compound  space group  system  functional  remark  γ_surf [J m⁻²]
tetragonal ZrMnPt2  I-4m2, #119  (100) face, film thickness 3.9 Å  vdW-DF-C09  doubtful: it includes the strain energy of another functional's geometry  2.4